Calculations on an O atom (bonded to 3 Ga; 3.61 Å from the defect) at interstitial H (charge -1; as a hydroxyl; nearest metals Ga at 2.5 Å, Ga at 2.6 Å, Ga at 2.6 Å, Ga at 2.7 Å and Ga at 3.0 Å) in amorphous Ga2O3 with r²SCAN (remark: not checked against measurements; a learned potential made the glass; metals trap two of the electrons, and in HSE06 such forms are almost never as stable as charge +1; without the cell's charged background, about 0.2 eV higher per unit of positive charge; with the core hole its sign may differ) yield an initial-state O 1s core-level shift (CLS) from the mean O binding energy in the defect-free film of -0.34 eV and a change in the atom's initial-state O 1s binding energy on introducing the defect of -0.16 eV.